DFT results

When the (201) facet of CoSi [No. 198] (outer planes as cut: Si/Co/Co/Co at depths of 0.0/0.2/0.3/0.8 Å) is calculated with optB88-vdW//rev-vdW-DF2 (remark: not checked against measurements), the specific surface energy (at mid-range chemical potentials) is 2.67 J m⁻².
We ran one-shot HSE06 on r²SCAN+rVV10 orbitals and geometries on a free-standing (112) slab of tetragonal (P42/nmc) ZrO2 with 16 cation layers (indexed on a 3.6 × 3.6 × 5.2 Å cell, bare) (remark: not checked against measurements) and found that its specific surface energy (mean of both faces) is 1.53 J m⁻², its relative energy ΔE referenced to monoclinic P21/c bulk is 318.0 meV per cation and its relative energy of the parent bulk polymorph, referenced to bulk monoclinic P21/c is 96.6 meV per cation.
We ran PBEsol on r²SCAN+rVV10 geometries on an isolated slab with 8 metal-atom layers built from bulk P21/c HfO2 in the (011) orientation (with 1 × (O replaced by NH) on each face per 37 Å² cell) (remark: not checked against measurements) and found that its specific surface energy (mean of both faces, relative to the crystal and free NH3 and H2O at 0 K) is 2.03 J m⁻², its E − E_ref (ref.: bulk monoclinic P21/c with isolated NH3 and H2O at 0 K) is 590.9 meV per cation and its substitution energy relative to the clean slab, per O replaced by NH, with NH3 as reactant and H2O as by-product (negative if exothermic) is 0.925 eV.
We ran PBEsol on r²SCAN+rVV10 geometries on a free-standing (100) film of 6 cation layers cut from rutile (P42/mnm) TiO2 (2×2 cell, with 2 × (O added as a peroxide) on each face per 54 Å² cell) (remark: not checked against measurements) and found that its specific surface energy (mean of both faces, relative to the crystal and free O2 at 0 K) is 0.95 J m⁻², its oxygen adsorption energy E_ads per adatom in the peroxo configuration, with respect to the clean film and O2 (exothermic if negative) is 0.229 eV and its magnitude of the vacuum-level offset between the two faces is 0.02 eV.
We ran one-shot HSE06 on r²SCAN+rVV10 orbitals and geometries on a free-standing (100) slab of tetragonal (P42/nmc) Hf0.5Zr0.5O2 with 10 cation layers (indexed on a 3.6 × 3.6 × 5.2 Å cell, Hf and Zr in alternate planes, bare) (remark: not checked against measurements; it may have no barrier to the lower form; only metastable) and found that its specific surface energy (mean of both faces) is 1.54 J m⁻² and its relative energy ΔE referenced to monoclinic P21/c bulk is 481.8 meV per cation.
We ran rev-vdW-DF2 on the (111) facet of NiSi2 [No. 225] (outer planes as cut: Si/Si/Ni/Si at depths of 0.0/1.6/2.4/3.1 Å) (remark: not checked against measurements; in this method the crystal is unstable against its neighbouring phases) and found that its specific surface energy (at mid-range chemical potentials) is 1.51 J m⁻², its specific surface energy (Si-poor limit) is 1.50 J m⁻² and its specific surface energy (Si-rich limit) is 1.51 J m⁻².
When the (111) facet of Rh2Si [No. 62] (outer planes as cut: Si/Rh/Rh/Si at depths of 0.0/0.1/0.3/0.4 Å, axes: 5.5 × 3.9 × 7.4 Å) is calculated with rev-vdW-DF2 (remark: not checked against measurements), the specific surface energy (at mid-range chemical potentials) is 2.49 J m⁻², the specific surface energy (Si-poor limit) is 2.56 J m⁻² and the specific surface energy (Si-rich limit) is 2.42 J m⁻².
When a free-standing (100) film of 5 cation layers cut from rutile (P42/mnm) GeO2 (bare) is calculated with HSE06 on r²SCAN+rVV10 geometries (remark: not checked against measurements), the specific surface energy (mean of both faces) is 1.04 J m⁻², the energy above the bulk P42/mnm rutile phase is 327.4 meV per cation and the magnitude of the vacuum-level offset between the two faces is 0.00 eV.
When the (100) facet of PtAl2 [No. 225] (outer planes as cut: Al2/Pt/Al2/Pt at depths of 0.0/1.5/3.0/4.4 Å) is calculated with r²SCAN+rVV10//rev-vdW-DF2 (remark: not checked against measurements), the specific surface energy (at mid-range chemical potentials) is 1.76 J m⁻².
We ran PBEsol on the (1 1 -1) surface of WSi2 (C11b structure, unreconstructed, vicinal to (110), third lowest-energy edge termination in PBEsol at midway chemical potentials, whose least coordinated atom is W with 5 neighbours, with 1 fewer Si atom per period than the crystal and its terraces would have) (remark: not checked against measurements) and found that its specific surface energy (chemical potentials midway between the pure elements' limits) is 3.26 J m⁻².
We ran PBEsol on the (3 -1 1) face of NiAl [No. 221] (unreconstructed, vicinal to Al-ended (100), lowest-energy edge termination in PBEsol at midway chemical potentials, whose least coordinated atom is Al with 7 neighbours, with 1 fewer Al atom per period than the crystal and its terraces would have) (remark: not checked against measurements) and found that its specific surface energy (chemical potentials midway between the pure elements' limits) is 2.23 J m⁻².
When a free-standing β-Ga2O3 (001) slab (C2/m phase) with 6 cation layers (indexed on a 12.2 × 3.0 × 5.8 Å cell, bare) is calculated with one-shot HSE06 on r²SCAN+rVV10 orbitals and geometries (remark: not checked against measurements), the specific surface energy (mean of both faces) is 1.45 J m⁻² and the energy relative to the bulk β (C2/m) phase is 280.4 meV per cation.